DFT results

[GFN1-xTB (tight binding)] C3 N1 Si2 Ti8 in No. 8 (remark: doubtful: it includes the strain energy of another functional's geometry): formation energy referenced to the Cmcm phases of Ti4SiN2 and Ti4SiC2 = -9.026 meV per atom